We ran PBEsol+D3(BJ) on XeF₄ (I4/m, No. 87) (at 4 GPa) and found that its cell volume per atom is 13.3 A^3/atom.
When chalcopyrite AgAlS₂ is calculated with DFT (LDA), the ΔEf is -0.84 eV atom⁻¹.
We ran LAK on InB3PBi3 (Pmm2) (remark: doubtful: it includes the strain energy of another functional's geometry) and found that its ΔEf is 0.64 eV atom⁻¹.
When TaMoCo₅Rh (P4/mmm, No. 123) is calculated with MACE-MPA-0 (machine-learned potential), the bulk modulus K is 244 GPa.
We ran DFT (LDA) on C2N2Se (Pbca) and found that its effective mass of electrons is 1.59 m_0.
When Ba₂YBiO₂Te₃ (Cm, No. 8) is calculated with DFT-PBEsol, the cell volume per atom is 28.7 A^3/atom.
We ran DFT (r2SCAN) on Zn₂Ge₂AsP₂Sb (P1, No. 1) and found that its ρ is 4.937 g/cm³, its average nearest-neighbor distance is 2.395 Å, its a-axis lattice constant is 5.669 Å, its unit-cell parameter b is 5.686 Å, its lattice constant c is 6.836 Å and its ⟨d⟩ from the Ge site to its 4 NNs is 2.444 Å.
When L21 TiRu₂Si (-0.5% uniaxial strain along [110]) is calculated with DFT-PBEsol, the cell volume per atom is 13.0 A^3/atom.